Calculated properties

Q: What does r2SCAN give for Au3AgBi2In2 (Fmmm)?
A: The density of states within about 0.4 eV of the Fermi level is 0.388 states/eV per atom.

Q: What does r²SCAN+D3(BJ) give for BiSb3S3 (R-3m)?
A: The density of states within about 0.4 eV of the Fermi level is 0.085 states/eV per atom.

Q: What does PBEsol give for BeCu2SiTeSe3 (P1) (P1 order with 50% unlike pairs)?
A: The density of states within about 0.4 eV of the Fermi level is 0.255 states/eV per atom and the energy relative to the P1 order with 67% unlike pairs is 101.7 meV/atom.

Q: What does optB88-vdW give for PtSnTi2Te8 (#10)?
A: The density of states within about 0.4 eV of the Fermi level is 0.578 states/eV per atom.

Task: estimate the r2SCAN result for SnIn4Se8 (#160) (+3% uniaxial deformation along [1-100], cell otherwise fixed).
Answer: density of states within about 0.4 eV of the Fermi level 0.369 states/eV per atom, energy relative to the unstrained cell 5.172 meV/atom and uniaxial stress, positive in tension 2.009 GPa

Q: What does r2SCAN give for La2Sr3BaO6 (#5)?
A: The density of states within about 0.4 eV of the Fermi level is 0.255 states/eV per atom.

Task: estimate the r²SCAN+rVV10 result for Mo3HfSe2Te6 (#156) (+2.4% uniaxial deformation along [0001], cell otherwise fixed).
Answer: density of states within about 0.4 eV of the Fermi level 0.211 states/eV per atom

Task: estimate the HSE06 result for HgIn4Te3 (#47).
Answer: density of states within about 0.4 eV of the Fermi level 0.327 states/eV per atom